Computed values

## Fr4Pa3O10 [I4/mmm, #139]
r2SCAN meta-GGA results
N_6d(EF) of Pa in states/(eV·Pa atom): 0.026
N_5f(EF) of Pa in states/(eV·Pa atom): 0.13
N_2p(EF) of O in states/(eV·O atom): 0.51

## HoB4 [P4/mbm, #127]
r2SCAN meta-GGA results
N_5d(EF) of Ho in states/(eV·Ho atom): 0.22
N_2p(EF) of B in states/(eV·B atom): 0.057

## La5PTe4 [I4/mmm, #139]
r2SCAN+rVV10 results
N_5d(EF) of La in states/(eV·La atom): 0.78
N_4f(EF) of La in states/(eV·La atom): 0.16
N_3p(EF) of P in states/(eV·P atom): 0.061
N_5s(EF) of Te in states/(eV·Te atom): 0.004
N_5p(EF) of Te in states/(eV·Te atom): 0.069

## La8SnSb3Te4 [R-3m, #166]
r2SCAN+rVV10 results
N_5d(EF) of La in states/(eV·La atom): 0.61
N_4f(EF) of La in states/(eV·La atom): 0.10
N_5s(EF) of Sn in states/(eV·Sn atom): 0.002
N_5p(EF) of Sn in states/(eV·Sn atom): 0.15
N_5s(EF) of Sb in states/(eV·Sb atom): 0.002
N_5p(EF) of Sb in states/(eV·Sb atom): 0.079

## ScRhAl [Pnma]
r2SCAN meta-GGA results
N_3d(EF) of Sc in states/(eV·Sc atom): 0.69
N_4d(EF) of Rh in states/(eV·Rh atom): 0.32
N_3p(EF) of Al in states/(eV·Al atom): 0.51

## RbCo2Se3 [Cmcm, #63]
r2SCAN meta-GGA results
N_3d(EF) of Co in states/(eV·Co atom): 0.32
N_4p(EF) of Se in states/(eV·Se atom): 0.14

## MgHf2Zr2 [Cmcm, #63]
r2SCAN meta-GGA results
N_5d(EF) of Hf in states/(eV·Hf atom): 0.51
N_4d(EF) of Zr in states/(eV·Zr atom): 0.93

## Li2Tm3Ge3 [Cmcm]
r2SCAN meta-GGA results
N_5d(EF) of Tm in states/(eV·Tm atom): 0.35
N_4s(EF) of Ge in states/(eV·Ge atom): 0.010
N_4p(EF) of Ge in states/(eV·Ge atom): 0.18

## Y5HfN6 [C2/m, #12]
r2SCAN meta-GGA results
N_4d(EF) of Y in states/(eV·Y atom): 0.20
N_5d(EF) of Hf in states/(eV·Hf atom): 0.19
N_2p(EF) of N in states/(eV·N atom): 0.041

## SrNi4Ga6 [P-6m2]
r2SCAN meta-GGA results
N_4d(EF) of Sr in states/(eV·Sr atom): 0.25
N_3d(EF) of Ni in states/(eV·Ni atom): 0.42
N_4s(EF) of Ga in states/(eV·Ga atom): 0.047
N_4p(EF) of Ga in states/(eV·Ga atom): 0.21

## ScCo2Zn10 [Cmcm]
r2SCAN meta-GGA results
N_3d(EF) of Sc in states/(eV·Sc atom): 1.24
N_3d(EF) of Co in states/(eV·Co atom): 1.30
N_3d(EF) of Zn in states/(eV·Zn atom): 0.012

## L21 SmAu2In
r2SCAN meta-GGA results
N_5d(EF) of Sm in states/(eV·Sm atom): 0.63
N_5d(EF) of Au in states/(eV·Au atom): 0.080
N_5s(EF) of In in states/(eV·In atom): 0.029
N_5p(EF) of In in states/(eV·In atom): 0.47

## YNi2Cu4 [I4/mmm]
r2SCAN meta-GGA results
N_4d(EF) of Y in states/(eV·Y atom): 0.61
N_3d(EF) of Ni in states/(eV·Ni atom): 0.57
N_3d(EF) of Cu in states/(eV·Cu atom): 0.091

## SrSnSb [P4/nmm, #129]
r2SCAN+rVV10 results
N_4d(EF) of Sr in states/(eV·Sr atom): 0.15
N_5s(EF) of Sn in states/(eV·Sn atom): 0.051
N_5p(EF) of Sn in states/(eV·Sn atom): 0.37
N_5s(EF) of Sb in states/(eV·Sb atom): 0.004
N_5p(EF) of Sb in states/(eV·Sb atom): 0.36

## Y3Ir2Si2 [Cmcm]
r2SCAN meta-GGA results
N_4d(EF) of Y in states/(eV·Y atom): 0.57
N_5d(EF) of Ir in states/(eV·Ir atom): 0.27
N_3p(EF) of Si in states/(eV·Si atom): 0.23

## Sc3Cu2Ga [P4/mmm]
r2SCAN meta-GGA results
N_3d(EF) of Sc in states/(eV·Sc atom): 0.84
N_3d(EF) of Cu in states/(eV·Cu atom): 0.12
N_4s(EF) of Ga in states/(eV·Ga atom): 0.022
N_4p(EF) of Ga in states/(eV·Ga atom): 0.26